DFT results

Cu substituting for Ag in Ba4MgAg2 (P63/mmc) (1 in 12) was studied in r²SCAN+SOC, where its DOS near EF (about ±0.4 eV) equals 0.913 states/eV per atom.
InGa3Sc2N6 (R3) was studied in GGA-PBEsol, where its formation energy equals -0.8 eV/atom.
Within mBEEF, Fe substituting for Al in BaAl2O4 (P6322) (8.33% Fe) is found to have a total magnetic moment per cell of 5 μB and a maximum site-projected spin moment of 4.015 μB.
Within r²SCAN, Ti substituting for Ga in zinc-blende GaAs (F-43m) (1 in 16) is found to have a length of lattice vector a of 5.684 Å, an average of the 4 shortest interatomic distances from the doping site of 2.505 Å and a volume change per atom of 0.780 %.
Within SG4, Mg3CdZn2Te6 (Cm, No. 8) is found to have a calculated largest eigenvalue gap in the neighborhood of the Fermi level of 1.374 eV and a calculated HOMO-LUMO gap of 1.374 eV.
The (10-10) surface of ZrPo (P63/mmc) (6.5 Å film) was studied in BLYP (remark: doubtful), where its DOS near EF (about ±0.2 eV) equals 0.498 states/eV per atom.
A neutral P vacancy (4-fold site) in BaYMn4P4 (P4/mmm) (40-atom cell, from the pure elements) was studied in HSE (remark: doubtful: it includes the strain energy of another functional's geometry), where its energy of formation equals 1.9 eV.
Within HISS, Fe substituting for Bi in Ti4SnBiN2 (P-6m2) (1 in 4) is found to have a DOS near EF (about ±0.4 eV) of 0.338 states/eV per atom, a spin polarisation near the Fermi level of 1.36 % and a maximum site-projected spin moment of 3.264 μB.
A neutral zinc vacancy (VZn) in CaZn2P2 (P-3m1, No. 164) (30-atom cell) was studied in GGA-PBEsol, where its calculated largest eigenvalue gap in the neighborhood of the Fermi level equals 0.721 eV and its calculated HOMO-LUMO gap equals 0.000 eV.
A tantalum dopant on a zirconium site (TaZr) in L21 Zr2TiAl (1 in 16) was studied in HSE (remark: doubtful), where its total magnetic moment per cell equals 20.39 μB.
An isolated sheet of NbFeS5 (P21/m, No. 11) (2 layers) was studied in r²SCAN+rVV10 (remark: doubtful: the cell isn't fully relaxed), where its DOS near EF (about ±0.2 eV) equals 0.201 states/eV per atom, its spin polarisation near the Fermi level equals -45.18 % and its maximum site-projected spin moment equals 1.660 μB.
Within TASK, the (11-20) surface of BaMnPtO6 (P312, No. 149) (5.1 Å film) is found to have a calculated bandgap of 0.5 eV.
BaAu2SnSe2S2 (C2) was studied in HSE, where its formation energy equals -0.8 eV/atom.
The (010) surface of NiCu2Al2 (Cm, No. 8) (5.3 Å film) was studied in HSE, where its calculated bandgap equals 0.0 eV.
The (010) surface of CaWO4 (P2/c, No. 13) (17.3 Å film) was studied in revTPSS (remark: doubtful: it includes the strain energy of another functional's geometry), where its γ_surf equals 0.4 J m⁻².
Within GGA-PBEsol, AlN (Fm-3m, No. 225) is found to have a harmonic mean of the directional hole effective masses of 0.572 mₑ.
Within r²SCAN, the (10-10) surface of CuAuO2 (P63/mmc, No. 194) (5.2 Å film) is found to have a calculated bandgap of 0.0 eV.
Within RS-DDH, a sulfur dopant on an oxygen site (SO) (next to 2 Sn and 2 Zn) in Zn4HfSnO8 (P2/m, No. 10) (1 in 16) is found to have a calculated largest eigenvalue gap in the neighborhood of the Fermi level of 3.551 eV and a calculated HOMO-LUMO gap of 3.551 eV.
The (010) surface of Ba2HfOS3 (Immm) (12.4 Å film) was studied in HSE, where its mean nearest-neighbour distance equals 2.581 Å, its separation of the film's two opposite outermost atomic planes equals 10.36 Å and its closest atom–atom distance equals 2.065 Å.
Within r²SCAN, Mg2AuAg (Fm-3m, No. 225) is found to have a DOS near EF (about ±0.4 eV) of 0.262 states/eV per atom.
Within GGA-PBEsol, the (11-20) surface of CoPt2Ni2 (R3m, No. 160) (6.6 Å film) is found to have an electron work function of 4.9 eV.
Within HSE, a gallium dopant on a silicon site (GaSi) (next to 3 Mo, 5 Si and 2 W) in W3MoGe2Si6 (C2/m, No. 12) (1 in 18) is found to have a DOS near EF (about ±0.4 eV) of 0.138 states/eV per atom.
Within r²SCAN, the (010) surface of Pb4SnSe4Te (Cm, No. 8) (6.5 Å film) is found to have a valence band maximum below the vacuum level of 4.6 eV.
Within HSEsol, the (100) surface of Cs2AuH5 (I4mm, No. 107) (6.2 Å film) is found to have a calculated bandgap of 2.6 eV.